Computed values

BiIn2S4 (No. 74); r2SCAN+rVV10; bulk modulus B0 61 GPa
Nb2S3 (No. 11); DFT (r2SCAN); bulk modulus B0 88 GPa